Simulation summary

HSE06 on r2SCAN geometries predicts that an O atom (bonded to 2 In and 1 Zn; 2.08 Å from the defect) at an O vacancy holding one H (charge -1; as H on metal; the missing O was bonded to 1 In and 2 Zn; nearest metals In at 1.7 Å, Zn at 1.8 Å, Zn at 1.9 Å, Zn at 2.5 Å and Zn at 3.2 Å) in amorphous InGaZnO4 of low density (5.24 g/cm³) (remark: such values missed their lab check; a learned potential made the glass; metals trap two of the electrons, and in HSE06 such forms are almost never as stable as charge +1) has a C_Q (e²qQ/h) of ¹⁷O of 3.04 MHz.